Within PBE+D3(BJ), Al2Se3 (P-3m1) (+0.8% uniaxial strain along [1-100]) is found to have a lattice constant a of 3.673 Å, a c lattice constant of 9.229 Å, a ρ of 4.504 g cm⁻³, an average nearest-neighbour interatomic distance of 2.504 Å, a shortest Se–X distance (X in the first shell) of 2.446 Å and a d$_{max}$ from Se to its first coordination shell of 2.768 Å. Measurements on unstrained Al2Se3 (α) find a density of 3.91 g/cm³. Within r²SCAN, cubic double perovskite BYNO is found to have a Poisson's ratio (Voigt–Reuss–Hill average) of 0.259, a polycrystalline longitudinal sound velocity of 6.565 km s⁻¹, an aggregate shear-wave velocity V$_{S}$ of 3.745 km s⁻¹ and a θ$_{D}$^el of 501.0 K. Mg$_{2}$AuGe (F$\bar{4}$3m) was studied in GGA-PBE, where its formation energy equals -0.12 eV per atom. Within GGA-PBEsol, ReMoSSe3 (P3m1) (remark: doubtful: it includes the strain energy of another functional's geometry) is found to have a formation energy of -0.44 eV per atom. Within r²SCAN, Pb$_{2}$TiRuO$_{6}$ (Fm$\bar{3}$m) is found to have a net magnetic moment μ of 0.20 μB per atom. Within optB88-vdW, lithium tungsten oxide (Li$_{2}$WO$_{4}$) (Fd$\bar{3}$m) (+1.2% (001) biaxial strain) is found to have a strain energy E$_{s}$ of 0.929 meV per atom and an average of the two in-plane principal stresses (tension taken as positive) of 1.191 GPa. 3R-gallium(II) selenide (biaxially strained by +2.4% in the (0001) plane, cell otherwise fixed) was studied in DFT-LDA, where its strain energy E$_{s}$ equals 9.687 meV per atom and its average of the two in-plane principal stresses (tension taken as positive) equals 2.821 GPa. PtPdSi$_{2}$ (Pmc2$_{1}$) was studied in GGA-PBE, where its lattice constant a equals 3.552 Å, its b lattice parameter equals 6.080 Å, its c lattice constant equals 5.637 Å, its ρ equals 9.757 g cm⁻³, its average nearest-neighbour interatomic distance equals 2.447 Å and its shortest Si–X distance (X in the first shell) equals 2.428 Å. Al$_{8}$P$_{5}$As$_{3}$ (Pm) (in the unit cell of Ga$_{8}$P$_{5}$As$_{3}$) was studied in GGA-PBE, where its m$_{h}$* (harmonic average over directions) equals 0.357 mₑ. FeTeSe (Pmn2$_{1}$) (-1% (001) biaxial strain) was studied in GGA-PBE, where its computed band gap equals 0.23 eV. MgInAlO$_{4}$ (R3m) was studied in GGA-PBE, where its electron effective mass m* equals 0.31 mₑ. NbSn$_{2}$ (Fddd) was studied in GGA-PBEsol, where its d$_{max}$ from Nb to its first coordination shell equals 2.937 Å. magnesium copper oxide (MgCuO2) (P-6m2) was studied in r²SCAN, where its lattice constant a equals 3.505 Å, its c lattice constant equals 4.069 Å and its ρ equals 4.597 g cm⁻³. Within HSE06@PBE, Se (P21/c) (-0.5% biaxial strain in the (001) plane) is found to have a computed band gap of 1.95 eV. In the lab, unstrained Se (β, P21/c) shows a band gap of 1.74 eV. Within GGA-PBE, Pb$_{3}$Ge$_{13}$ (P3m1) is found to have a near-Fermi-level density of states (DOS, window half-width ≈ 0.4 eV) of 0.182 states/eV per atom. Within GGA-PBE, wurtzite aluminum antimonide (biaxially strained by -2.25% in the (10$\bar{1}$0) plane, cell otherwise fixed) is found to have a computed band gap of 0.94 eV. When unstrained AlSb (sphalerite, F-43m) is measured, the band gap is 1.6 eV (298 K).